Calculated properties

With LAK on r2SCAN geometries, we obtain for an O atom (bonded to 1 In, 1 Ga and 1 Zn; 3.39 Å from the defect) at interstitial H (charge -1; as a hydroxyl; nearest metals Ga at 2.3 Å, Ga at 2.8 Å, In at 3.3 Å, In at 3.3 Å and In at 3.6 Å) in amorphous InGaZnO$_{4}$ generated with a cooling rate of 270 K/ps (remark: such values missed their lab check; a learned potential made the glass; metals trap two of the electrons, and in HSE06 such forms are almost never as stable as charge +1) a ¹⁷O C_Q of 3.96 MHz.

Calculations on BBB adspecies on the Si termination of tetragonal WSi$_{2}$(112) with rev-vdW-DF2 (remark: this method missed its lab check) yield an E$_{f}$ (vs. BH$_{3}$(g), H$_{2}$(g)) of -1.98 eV.